Computed values

According to optB88-vdW//rev-vdW-DF2, MoCp(CO)2(NO) adsorbed on Mo(110) precovered with 6.8 O per nm² (1.75 nm² of surface per periodic cell) (remark: the same calculation in rev-vdW-DF2 missed its lab check on clean surfaces; an adsorbed state may be short-lived; it may split as it lands) has a ΔE_ads relative to the clean surface (positive = weaker adsorption) of 0.76 eV.